Q: What does r²SCAN on r²SCAN+rVV10 geometries give for an Al atom (in C2H6Al; bonded to 2 C, and to 3 N of the surface) of the adsorbed product of the step N-H* + AlMe3 → N-AlMe2* + CH4 on β-Si3N4(0001) with 6.0 NH2 and 6.0 NH per nm² (coverage 0.67 per nm²) (remark: the product may have lower forms)?
A: The ground-state q_Bader(Al) is 2.35 e, the Bader atomic charge q(Al) in the core-hole final state, hole charge counted is 2.44 e and the Bader electrons gained by the adsorbate upon core-hole creation (overestimates the charge transfer) is 0.43.

Task: estimate the ωB97M-V//ωB97X-D3(BJ) result for the gas-phase dissociative electron attachment e⁻ + Hf(NMe2)(OH)2 → Hf(NMe2)(OH) + OH⁻ (remark: not checked against measurements).
Answer: thermochemical onset at 0 K 3.70 eV

Q: What does transition-state theory on optB88-vdW//r²SCAN+rVV10 give for tricarbonyl(trimethylenemethane)ruthenium adsorbed on a full inhibitor layer of aniline (bound by aniline → C6H6N* + ½ H2; 2.6 per nm²) on clean molybdenum (110) surface (1.54 nm² surface unit cell) (remark: not checked against measurements; with estimated vibrations)?
A: The log10 of the rate constant for non-dissociative desorption in s⁻¹ at 150 °C is 11.7 and the log10 of the rate constant for non-dissociative desorption in s⁻¹ at 250 °C is 12.8.

Q: What does r²SCAN+rVV10 give for the reaction MoO2Cl2 → MoOCl2* + O* (dissociative adsorption) on adsorbate-free Co(0001) (surface cell area 0.84 nm²) (remark: this method missed its lab check on barriers; other bonds change too)?
A: The activation barrier relative to an intermediate is 0.98 eV, the relative energy of the transition state (zero = separated reactants) is -1.96 eV and the barrier for the back reaction out of an intermediate is 0.37 eV.

Q: What does HSE06 on r²SCAN geometries give for an O atom (bonded to 2 Ga and 1 Zn; 3.09 Å from the defect) at an O vacancy holding one H (charge -1; as H on metal; the missing O was bonded to 1 Ga and 3 Zn; nearest metals Ga at 1.6 Å, Zn at 1.6 Å, Ga at 2.0 Å, Ga at 3.2 Å and Ga at 3.3 Å) in a-InGaZnO (In:Ga:Zn = 1:3:2) (remark: such values missed their lab check; a learned potential made the glass; it may ionize in a larger cell; metals trap two of the electrons, and in HSE06 such forms are almost never as stable as charge +1)?
A: The C_Q(¹⁷O) is 4.21 MHz.

Q: What does HSE06-D3(BJ)//r²SCAN+rVV10 give for the reaction [C5H7O2]* + Ru(tmm)(CO)3 → [C5H7O2]Ru(tmm)(CO)2* + CO (Ru(tmm)(CO)3 = tricarbonyl(trimethylenemethane)ruthenium) at a full inhibitor layer of acetylacetone (enol) (bound by Hacac + OH* → C5H7O2* + H2O; 3.6 per nm²) on amorphous Al2O3 with 7.2 OH per nm² (1.11 nm² cell) (remark: not checked against measurements; an unconfirmed saddle; one patch of a glass that a learned potential made; the slab has a lower form)?
A: The ΔETS (vs. separated reactants) is 1.33 eV and the activation barrier from the adsorbed state is 1.91 eV.

Q: What does CCSD(T)//ωB97X-D3(BJ) give for the gas-phase dissociative ionization e⁻ + ZrMe(OMe) → ZrMe⁺ + OCH3 + 2 e⁻ (remark: not checked against measurements; a ground state's spin is unsure)?
A: The thermochemical onset at 0 K is 11.26 eV.

Q: What does harmonic transition-state theory on r²SCAN+rVV10//rev-vdW-DF2 give for cleavage of hydrogen from surface-bound CH3OH, with CH3O and H both staying adsorbed, on NiSi2(111) terminated by silicon (remark: the same calculation in rev-vdW-DF2 missed its lab check on barriers)?
A: The log₁₀ of the forward rate constant kf (s⁻¹) at 200 °C is 9.4, the log₁₀ of the forward rate constant kf (s⁻¹) at 300 °C is 10.0, the log₁₀ of the forward rate constant kf (s⁻¹) at 400 °C is 10.4, the log10 of the reverse rate constant in s⁻¹ at 300 °C, per site at unit coverages is -1.7 and the base-10 logarithm of the reactive sticking coefficient at 300 °C is -1.3.

Task: estimate the DFT-PBEsol result for wurtzite AlN with B on 8.33% of the cation sites and Lu on 8.33% of the cation sites (stress-free, one quasi-random Al40B4Lu4N48 cell, single domain) (remark: not checked against measurements).
Answer: C11 337 GPa, C12 133 GPa, C13 121 GPa, C33 317 GPa and C44 100 GPa

Task: estimate the r²SCAN-D4//ωB97X-D3(BJ) result for the gas-phase dissociative electron attachment e⁻ + TaO(NH2)3 → Ta(NH2)3 + O⁻ (remark: not checked against measurements).
Answer: thermochemical onset at 0 K 7.16 eV

Task: estimate the r²SCAN ΔSCF on HSE06 geometries result for a Hf atom (bonded to 4 O at 1.95 to 2.01 Å and 1 F at 2.30 Å; bonded to the added F; 1.4 Å into the amorphous HfO2 from the interface) at an O vacancy with added F (charge +1; 0.8 Å into the amorphous InGaZnO4 from the interface) in a stack of HfO2 on InGaZnO4 (both amorphous) (remark: atoms' shifts narrowly missed their lab check; one small model of the interface; includes a wider rearrangement of the stack; atoms move off their sites; the frozen core made Hf's shifts 21% too large in test molecules).
Answer: EB(Hf 4f, with defect) − EB(Hf 4f, same atom without defect) 0.33 eV

Task: estimate the RPBE on r²SCAN geometries result for the fault with slip vector ½ × 1/6[11-2] on (111) in a random fcc Ag0.917Cu0.083 alloy (without solute segregation) (remark: not checked against measurements).
Answer: E_GSF 79.7 mJ/m²